crystal  space group  case  theory  mean of the two principal surface stresses (tension positive) [N/m]
HfS3 (hafnium trisulfide)  P2_1/m  (101)-oriented surface, outermost layer S, subsurface S and HfS  r2SCAN+rVV10  0.2
pavonite (AgBi3S5)  -  (001)-oriented surface, outermost layer half a layer of Ag, subsurface S  r2SCAN meta-GGA  0.0
(010) Sc5Rh2In4 surface  Pbam  outermost layer half a layer of Sc, subsurface In  r2SCAN meta-GGA  0.8
(001) chalcopyrite zinc tin arsenide surface  -  outermost layer half a layer of As, subsurface ZnSn  r2SCAN+rVV10  1.0
YB3O6 (yttrium metaborate)  Ibam  (010)-oriented surface, outermost layer B, subsurface O  r2SCAN meta-GGA  -0.3
(20-1) CrV2S4 surface  C2/m  outermost layer S, subsurface VS  r2SCAN meta-GGA  1.2
Co3CuN  Pm-3m  (110) surface, ending in half a plane of Co over CoCuN  r2SCAN meta-GGA  1.5
(001) Ba8IrO2 surface  C2/m  outermost layer O, subsurface Ba  r2SCAN+rVV10  -0.1